Simulation summary

Calculations on the Sb(S) defect (site 1 of 6) in monoclinic BiAs3S6 in P21/m, no. 11 (1 out of 24) with BEEF-vdW (remark: doubtful: it includes the strain energy of another functional's geometry) yield a substitution energy of 0.8 eV.
With DFT-r2SCAN, we obtain for the In(Ge) defect in monoclinic Ta2GeO6 in Cc, no. 9 (1 out of 4) a cell length a of 16.94 Å, a cell length b of 4.860 Å, a length of lattice vector c of 5.552 Å, a ⟨d⟩ from the doped site to its 3 NNs of 2.242 Å and a ΔV_atom/V_atom of 0.402 %.
With DFT-r2SCAN, we obtain for the Br(Cl) defect in rhombohedral KClF2 in R-3m, no. 166 (1 out of 8) a cell length a of 4.330 Å, a length of lattice vector c of 16.91 Å, a ⟨d⟩ from the doped site to its 2 NNs of 1.979 Å and a ΔV_atom/V_atom of 0.127 %.
With SOGGA, we obtain for a neutral N interstitial in KCr4O8 in I4/m (26-atom cell) a density of states N(E) averaged over approximately EF ± 0.4 eV of 0.351 states/eV per atom, a spin polarization near the Fermi level of 98.38 %, a M_tot per cell of 17 μ_B and a largest local spin magnetic moment μ_spin of 2.258 μ_B.
Calculations on the Ga(Zr) defect in 1T-ZrTe2 in P-3m1, no. 164 (dopant: Ga, 25%) with DFT (LDA) yield a density of states N(E) averaged over approximately EF ± 0.4 eV of 0.452 states/eV per atom.
Calculations on tetragonal NbTaO5 in P4/nmm, no. 129 with DFT-PBEsol yield a volume of 14 Å³ per atom.
With DFT-r2SCAN, we obtain for the (001) surface of Ti6C2O in P42/mnm (9.2 Å film) a mean nearest-neighbour (NN) spacing of 2.037 Å, a z_max − z_min of the slab's atomic positions of 7.653 Å and a min. internuclear distance of 1.937 Å.
Calculations on the Au(Rh) defect (site 1 of 2) in cubic Al16Rh7Ti6 in Fm-3m, no. 225 (1 out of 7) with BEEF-vdW yield a substitution energy of 1.2 eV.
With PET-MAD-S 1.6 (machine-learned potential), we obtain for the (11-20) surface of rhombohedral AgMgCl3 in R-3, no. 148 (slab thickness = 13.0 Å) a surface energy of 0.3 J/m^2.
With DFT-PBEsol, we obtain for the (100) surface of tetragonal NiCo3 in I4/mmm, no. 139 (slab thickness = 7.0 Å) a density of states N(E) averaged over approximately EF ± 0.2 eV of 1.143 states/eV per atom, a spin polarization near the Fermi level of -73.82 % and a largest local spin magnetic moment μ_spin of 1.893 μ_B.
With DFT-HSE06, we obtain for the K(Ca) defect in monoclinic Bi6Ca4O13 in Pm, no. 6 (1 out of 8) a cell length a of 7.227 Å, a cell length b of 17.76 Å, a length of lattice vector c of 5.980 Å, a ⟨d⟩ from the doped site to its 7 NNs of 2.710 Å and a ΔV_atom/V_atom of 1.884 %.
With DFT-HSE06, we obtain for orthorhombic Al8Rh2NiCoIr2 in Imm2, no. 44 a calculated band-gap energy of 0.0 eV.
With HISS, we obtain for the neutral Vac(Nb) defect in hexagonal NbTa3C2N2 in P-6m2, no. 187 (32 atoms/cell) a density of states N(E) averaged over approximately EF ± 0.4 eV of 0.297 states/eV per atom.
Calculations on orthorhombic SnW4V4 in Imm2, no. 44 with DFT-r2SCAN yield a formation enthalpy of 0.0 eV atom⁻¹.
Calculations on hexagonal GaAgV4C2 in P-6m2, no. 187 with MACE-MPA-0 (machine-learned potential) yield a volume of 12 Å³ per atom.
Calculations on the neutral Ni(Pd) defect in hexagonal NiPdCo2 in P-6m2, no. 187 (supercell size: 36 atoms, reference: pure elements) with DFT-PBEsol yield a formation energy of -0.3 eV.
With r2SCAN+rVV10, we obtain for the Li(W) defect in 2H-WTe2 (1 out of 8) a cell length a of 3.537 Å, a length of lattice vector c of 14.46 Å, a ⟨d⟩ from the doped site to its 6 NNs of 2.846 Å and a ΔV_atom/V_atom of 1.738 %.
With DFT-r2SCAN, we obtain for the (11-20) surface of rhombohedral NiPd2Ge4 in R-3m, no. 166 (slab thickness = 5.8 Å) a surface energy of 1.0 J/m^2.
Calculations on the (100) surface of tetragonal InY2La in I-4m2, no. 119 (slab thickness = 9.5 Å) with vdW-DF-cx yield a density of states N(E) averaged over approximately EF ± 0.2 eV of 1.427 states/eV per atom.
Calculations on a (010) surface slab of Mg2BN2Br (thickness ~10 Å, Al replacing the outermost B atoms) with DFT-HSE06 yield a calculated band-gap energy of 2.9 eV.
With r2SCAN+SOC, we obtain for the neutral Pt(Ge) defect in trigonal PtZr6Ge2 in P31m, no. 157 (supercell size: 27 atoms, reference: pure elements) (remark: doubtful: it includes the strain energy of another functional's geometry) a formation energy of 0.5 eV.
Calculations on the (010) surface of monoclinic Cd2Pb4S3Se3 in C2/m, no. 12 (slab thickness = 12.4 Å) with DFT-PBEsol yield an E_vac − E_CBM of 3.6 eV.
Calculations on tetragonal Co4FeMn3 in P4/mmm, no. 123 with DFT-r2SCAN yield a cell length a of 2.841 Å and a length of lattice vector c of 11.38 Å.
With PET-MAD-S 1.6 (machine-learned potential), we obtain for the neutral Mo(i) defect in tetragonal MoHf5Si4 in P4/m, no. 83 (supercell size: 30 atoms, reference: pure elements) a formation energy of 4.7 eV.